First-principles data

[r2SCAN+rVV10] triclinic C9H7BrO2 [#1]: elastic modulus c44 = 10.7 GPa, elastic modulus c55 = 3.0 GPa, elastic modulus c66 = 8.5 GPa, elastic modulus c14 = -2.0 GPa, elastic modulus c15 = 0.3 GPa, elastic modulus c16 = 0.4 GPa
[r²SCAN] Y2Au2Zn3 [C2/m]: elastic modulus c46 = -7.4 GPa
[r2SCAN+rVV10] triclinic C12H16Br2CuN4O2 [#2]: elastic modulus c44 = 7.3 GPa, elastic modulus c55 = 5.5 GPa, elastic modulus c66 = 5.6 GPa, elastic modulus c14 = 2.3 GPa, elastic modulus c15 = -0.7 GPa, elastic modulus c16 = -0.1 GPa
[r²SCAN] tetragonal SrPt2GeSi [#129]: elastic modulus c11 = 179 GPa, elastic modulus c12 = 59.3 GPa, elastic modulus c13 = 91.7 GPa, elastic modulus c33 = 168 GPa, elastic modulus c44 = 54.3 GPa, elastic modulus c66 = 6.4 GPa
[r2SCAN+rVV10] AlPSe3S [P1]: elastic modulus c11 = 51.1 GPa, elastic modulus c12 = 4.0 GPa, elastic modulus c13 = 26.8 GPa, elastic modulus c22 = 43.9 GPa, elastic modulus c23 = 25.6 GPa, elastic modulus c33 = 43.5 GPa
[r2SCAN+rVV10] triclinic C22H18Cu4I4N4S2 [#2]: elastic modulus c24 = 1.4 GPa, elastic modulus c25 = 4.3 GPa, elastic modulus c26 = 4.4 GPa, elastic modulus c34 = 9.1 GPa, elastic modulus c35 = 3.3 GPa, elastic modulus c36 = 1.5 GPa
[r²SCAN] Ca8Cu3In4N5 [Immm]: elastic modulus c11 = 151 GPa, elastic modulus c12 = 39.3 GPa, elastic modulus c13 = 28.2 GPa, elastic modulus c22 = 109 GPa, elastic modulus c23 = 43.1 GPa, elastic modulus c33 = 108 GPa
[r²SCAN] orthorhombic SrRhO2 [#63] (remark: elastically unstable): elastic modulus c11 = 170 GPa, elastic modulus c12 = 57.5 GPa, elastic modulus c13 = 21.7 GPa, elastic modulus c22 = 164 GPa, elastic modulus c23 = 51.1 GPa, elastic modulus c33 = 226 GPa